Simulation summary

* dissociation of adsorbed MoCl$_{4}$ into adsorbed MoCl$_{3}$ and Cl on CO-precovered Mo(110) (10.7 CO per nm²), supercell area of 1.12 nm²: rev-vdW-DF2 (remark: the saddle has no imaginary mode on a rigid slab) Mo-Cl distance in the transition state (breaking bond) 2.94 Å, net Bader charge on the adsorbate in the transition state -0.53 e, zero-point correction to the forward barrier 0.01 eV